Calculated properties

## 2-atom Bi cluster on H-passivated Si(111) with one H per surface Si atom, best structure from the search, no reaction with the substrate
r²SCAN+rVV10 results
remark: this method missed its lab check; rests on an intact structure that is metastable against reacting with the surface
binding energy per atom relative to isolated adatoms (positive = bound): 1.07 eV
adatom detachment energy (one atom, final state an isolated adatom): 2.13 eV